EuB2H6 (C2/m); r²SCAN; ΔE_f: -0.42 eV/atom
Sr-Rh-Ga compound Sr6RhGa (Amm2); r²SCAN; ΔE_f: -0.19 eV/atom